Computed values

Task: estimate the PBEsol on HSE06 geometries result for Tc on Ga's site in InGaZnO4 [P2/m] (Ga and Zn ordered in rows, charge 0, spin 2, about Cs symmetry, nucleus: In with 6 O at 2.15 to 2.29 Å, 3.77 Å from the atom with the most spin) (remark: the isotropic part lacks core polarization).
Answer: indium-115 isotropic HFC constant 21.8 MHz and b(¹¹⁵In) (A∥ = a + 2b) 0.92 MHz

Task: estimate the DFT-HSE06 result for interstitial O atom in the vicinity of the a-HfO2/a-InGaZn4O7 interface (d = 0.1 Å from interface 2 into a-HfO2, bonding: 1 O (q = +2), 2 Hf + 1 In (q = -2)) (remark: one site in one model; the defect moves or rebonds away from this site; its depth differs with its charge; this method missed its lab check).
Answer: Fermi contact coupling of 17O at the atom carrying the most spin, charge state -1 -64.0 MHz

Task: estimate the LAK with a full core hole on r²SCAN geometries result for an O atom (neighbours In at 2.12 Å (which has 5 O), In at 2.12 Å (6 O), In at 2.18 Å (6 O), Zn at 2.32 Å (5 O)) in amorphous indium zinc oxide with an atomic In:Zn ratio of 5:1 (quenched, defect-free, sample ID 7, 1 eV broadening applied, energy calibrant: measured ZnO peak) (remark: such values missed their lab check; a learned potential made the glass).
Answer: O K-edge onset energy (σ = 0.25 Mb) 531.47 eV, center of gravity of the O K-edge absorption from 528 to 548 eV 538.22 eV, X-ray absorption peak energy Ep (O K edge, 1st of 4 peaks) 533.7 eV, position of the 2nd of 4 oxygen K-edge absorption peaks 538.7 eV, energy position of peak 3 of 4 in the O K-edge absorption spectrum 540.7 eV and O K-edge XAS peak position (4th of 4 peaks) 545.5 eV

Task: estimate the rev-vdW-DF2 result for AlH(CH3)2I(ads) → AlH(CH3)I(ads) + CH3(ads) on η2-phase CuAl(001), Al/Cu-terminated, Miller indices referred to axes b < c < a (remark: this method missed its lab check; the saddle is mainly another motion than the bond's breaking).
Answer: activation energy (Ea) relative to the adsorbed reactant state 0.72 eV

Task: estimate the RPBE ΔSCF on r²SCAN+rVV10 geometries result for a C atom (bonded to 3 H and N; one of 4 alike) of intact adsorbed Zr(NEtMe)4 on bare Ru(0001) (coverage 0.63 per nm²) (remark: not checked against measurements).
Answer: core-level C 1s binding-energy shift (relative to C bonded to 3 H and N in gaseous Zr(NEtMe)4, a mean over 4 such atoms, after adding the adsorbate-free surface's work function) -0.51 eV

Task: estimate the r²SCAN+rVV10 result for initially bare 4H-SiC(11-20) after adsorption of 7.5 Cl per nm² (cell area 1.07 nm²).
Answer: ⟨q_Bader⟩ before modification, surface Si sites taking up 1 added Cl 2.75 e, final-state mean Bader charge of surface silicon bonded to 1 added Cl 2.96 e, avg. Si-C back bond length, surface before modification, intact bonds, surface Si with 1 added Cl 1.792 Å and post-modification average Si–C back-bond distance (unbroken bonds) at surface Si sites with 1 added Cl 1.849 Å

Task: estimate the HSE06-D3(BJ)//r²SCAN+rVV10 result for the ligand transfer O* + MoF6 → O-MoF5* + F*, which hands F to a top Y atom (originally bonded to 5 O) on pristine bixbyite Y2O3(111) surface (cell area 1.94 nm²) (remark: not checked against measurements; its electronic state is in doubt).
Answer: product energy with respect to the separated reactants -3.30 eV

Task: estimate the r²SCAN+rVV10 result for the etch step (*C)2(*CF)CF + HF(g) → (*C)2CF2 + *CHF (HF breaking the C-C dimer bond) on diamond(100)-(2×1):F, one F per dimer carbon atom (in-plane cell area of 1.01 nm²) (remark: charges from the smooth valence density).
Answer: summed Bader partial charge of the atoms supplied by the gas (transition state) -0.41 e and total Bader charge of the gas-derived atoms in the adsorbed product state -0.58 e

Task: estimate the DFT-r2SCAN result for an O atom (bonded to 4 In and 1 Zn; 3.39 Å from the defect) at interstitial H (charge -1; as a hydroxyl; nearest metals Zn at 2.3 Å, Zn at 2.4 Å, In at 2.5 Å, Zn at 2.7 Å and Ga at 2.8 Å) in amorphous phase of In-Ga-Zn-O with 5:1:3 cation stoichiometry (remark: such values missed their lab check; a learned potential made the glass; the structure isn't a minimum in HSE06; it may ionize in a larger cell; metals trap two of the electrons, and in HSE06 such forms are almost never as stable as charge +1; includes a lasting rearrangement of the glass).
Answer: ¹⁷O quadrupolar coupling constant C_Q -1.29 MHz and ηQ 0.74

Task: estimate the harmonic transition-state theory on optB88-vdW//rev-vdW-DF2 result for the reaction Rh(acac)(cod)* + O* → Rh(cyclo[CH2CH2CHCHCH2CHCHCH])(acac)* + OH* on Rh(211) precovered with 7.9 O per nm² (1.78 nm² cell, acac: acetylacetonate, cod: 1,5-cyclooctadiene) (remark: the same calculation in rev-vdW-DF2 missed its lab check on clean surfaces' barriers; the surface itself rearranges; the layer rearranges into a higher form than its reference, and a lower one may exist; may be too fast, as any rise to the separated fragments isn't counted).
Answer: log10 of the forward rate constant in site⁻¹ s⁻¹ at 200 °C and unit coverages -5.8, log10 of the forward rate constant in site⁻¹ s⁻¹ at 300 °C and unit coverages -2.5 and log10 of the forward rate constant in site⁻¹ s⁻¹ at 400 °C and unit coverages -0.1

Task: estimate the DFT-r2SCAN result for the point defect P_O in alpha-Al2O3.
Answer: Bader charge of the P atom in charge state +3 0.75 e

Task: estimate the r²SCAN ΔSCF on r²SCAN+rVV10 geometries result for an F atom (bonded to Si, and to Hf of the surface) of intact adsorbed SiF2 on OH-terminated m-HfO2(-111) (terminal OH: 2.3 nm⁻², bridging OH: 2.3 nm⁻²) (surface coverage 0.76 nm⁻²) (remark: its lab check passed, but had no case like this).
Answer: F 1s core ionization energy (relative to the vacuum level of the surface with no adsorbate, calibrated using one experimental peak) 691.29 eV

Q: What does RPBE on r²SCAN geometries give for one impact of a neutral 50 eV Ar atom on H-Si(100)(2×1) with one Si-H bond on each dimer atom (incident at 55° from the normal, on a line that passes 1.07 Å from H 1.4 Å above the top and 1.85 Å from Si at the top, slab at 0 K, at the moment of the greatest force on the projectile) (remark: not checked against measurements; one trajectory, not a mean)?
A: The potential energy referenced to the undisturbed surface and a distant projectile is 20.94 eV.

Task: estimate the rev-vdW-DF2 with spin-orbit coupling result for a bilayer of MoSSe (S-Mo-Se from the bottom) on MoSSe (Se-Mo-S from the bottom) in AbA BcB stacking (under a vertical pressure of 1 GPa, sites lettered from the bottom, anions in capitals) (remark: not checked against measurements).
Answer: zone-center VBM energy with the top-side vacuum level set to zero -4.786 eV, fraction of the VBM probability density in layer 1 from the bottom 47 %, fraction of the VBM probability density in layer 2 from the bottom 53 %, conduction band edge Ec at 0.55 of the Γ–K distance from the zone center, relative to the vacuum level on the upper side -3.992 eV, share of the CBM partial charge density in layer 1 from the bottom 67 % and share of the CBM partial charge density in layer 2 from the bottom 33 %

Q: What does HSE06-D3(BJ)//r²SCAN+rVV10 with a ωB97M-V cluster correction give for the reaction O-H* + SnBr4 → O-SnBr3* + HBr (first ligand exchange) on α-cristobalite SiO2(101) with a single-silanol surface concentration of 4.9 × 10¹⁴ cm⁻² (simulation cell of area 1.63 nm²) (remark: r2SCAN+rVV10 missed its lab check on barriers)?
A: The activation energy from the adsorbed state is 0.97 eV, the E(TS) − E(separated reactants) is 0.24 eV, the E(TS) − E(adsorbed products) is 0.41 eV and the effective activation barrier E_eff (maximum height of any state above any preceding state, desorption included) is 1.04 eV.

Q: What does HSE06 on r²SCAN geometries give for an O atom (bonded to 3 In; 3.14 Å from the defect) at an O vacancy holding two H (charge +2; as one H on metal and a hydroxyl; the missing O was bonded to 4 In; nearest metals In at 2.1 Å, In at 2.3 Å, In at 2.5 Å, In at 2.6 Å and Ga at 3.3 Å) in amorphous phase of In-Ga-Zn-O with 4:1:1 cation stoichiometry (remark: such values missed their lab check; a learned potential made the glass)?
A: The ¹⁷O quadrupolar coupling constant C_Q is 6.40 MHz.